BiPd6O8 (Fm-3m) by r²SCAN -> C11 202 GPa, C12 131 GPa, C44 45.0 GPa